Simulation summary

When the (110) face of AlTiZr$_{2}$ [Fm-3m, no. 225] (7.2 Å thick film) is calculated with r²SCAN, the E$_{vac}$ − E$_{F}$ is 3.99 eV.
When the (110) face of AlNi$_{2}$Mo [P4/mmm, no. 123] (7.6 Å thick film) is calculated with GGA-PBEsol, the E$_{vac}$ − E$_{F}$ is 4.60 eV.
When the (100) face of In$_{2}$ZnRh$_{2}$ [P4/mbm, no. 127] (13.0 Å thick film) is calculated with vdW-DF2, the E$_{vac}$ − E$_{F}$ is 4.25 eV.
When the (110) face of rock-salt NpTe (6.5 Å thick film) is calculated with r²SCAN, the E$_{vac}$ − E$_{F}$ is 3.17 eV.
When the (010) surface of Mo2Si3C5 [Imm2] (7.6 Å film) is calculated with MS1, the E$_{vac}$ − E$_{F}$ is 4.95 eV.
When the (110) face of NiB [I4$_{1}$/amd, no. 141] (6.2 Å thick film) is calculated with TM, the E$_{vac}$ − E$_{F}$ is 5.37 eV.
We ran r²SCAN+SOC on the (010) face of CuPtLa$_{2}$Mg$_{4}$ [Amm2, no. 38] (8.7 Å thick film) and found that its E$_{vac}$ − E$_{F}$ is 3.23 eV.
When the (11-20) face of FePtO$_{2}$ [R-3m, no. 166] (6.9 Å thick film) is calculated with WC (remark: doubtful), the E$_{vac}$ − E$_{F}$ is 4.36 eV.
We ran HSE on the (100) face of GaRhO$_{4}$ [I4$_{1}$md, no. 109] (9.5 Å thick film) and found that its E$_{vac}$ − E$_{F}$ is 7.54 eV.
We ran HSE on the (110) face of Zn$_{2}$IrY$_{8}$ [C2/m, no. 12] (9.6 Å thick film) and found that its E$_{vac}$ − E$_{F}$ is 3.08 eV.
Experimentally, VO2 (P21/c) has a work function of 4.81 eV. We ran WC on the (110) face of VO$_{2}$ [Cmcm, no. 63] (4.7 Å thick film) and found that its E$_{vac}$ − E$_{F}$ is 5.66 eV.
We ran HSE on a (110)-oriented film of AgAuHf (approximately 8 Å thick, with Cd on the outermost Ag sites) and found that its E$_{vac}$ − E$_{F}$ is 4.43 eV.
We ran r²SCAN+rVV10 on the (001) face of Zn$_{2}$Fe [Cmcm, no. 63] (6.3 Å thick film) and found that its E$_{vac}$ − E$_{F}$ is 4.68 eV.
We ran BEEF-vdW on a neutral C-site vacancy in a sheet of Ta$_{3}$CSe$_{3}$ (supercell size: 28 atoms) and found that its E$_{vac}$ − E$_{F}$ is 5.08 eV.
We ran LDA on the (100) face of Bi$_{4}$ZnMgSr$_{2}$ [I-4m2, no. 119] (11.4 Å thick film) and found that its E$_{vac}$ − E$_{F}$ is 3.77 eV.
We ran HSE on the (100) face of PtEuGe$_{3}$ [I4mm, no. 107] (4.4 Å thick film) and found that its E$_{vac}$ − E$_{F}$ is 4.35 eV.
We ran BEEF-vdW on the (111) face of Ga$_{6}$NiLa$_{2}$ [Fm-3m, no. 225] (5.1 Å thick film) and found that its E$_{vac}$ − E$_{F}$ is 3.22 eV.
When the (11-20) face of HfBe$_{2}$ [P6/mmm, no. 191] (9.4 Å thick film) is calculated with r²SCAN, the E$_{vac}$ − E$_{F}$ is 4.31 eV.
When the (111) face of Ru$_{6}$Nb$_{2}$B [Fm-3m, no. 225] (18.2 Å thick film) is calculated with WC, the E$_{vac}$ − E$_{F}$ is 5.07 eV.
When the (110) face of Mn$_{3}$Cr$_{2}$V [P4/mmm, no. 123] (9.9 Å thick film) is calculated with BEEF-vdW, the E$_{vac}$ − E$_{F}$ is 4.88 eV.
When the (101) surface of Nb4WGe3 [I4/mcm] (11.4 Å film) is calculated with r²SCAN+SOC, the E$_{vac}$ − E$_{F}$ is 4.10 eV.
When the (001) face of RhMoTi$_{3}$ [Cmcm, no. 63] (8.8 Å thick film) is calculated with TM, the E$_{vac}$ − E$_{F}$ is 4.55 eV.
We ran r²SCAN on the (11-20) surface of Mg3Ga [P-6m2] (6.4 Å film) and found that its E$_{vac}$ − E$_{F}$ is 3.55 eV.
When the (100) face of Ag$_{2}$Pd$_{5}$La [I4/mmm, no. 139] (4.2 Å thick film) is calculated with GGA-PBEsol, the E$_{vac}$ − E$_{F}$ is 4.12 eV.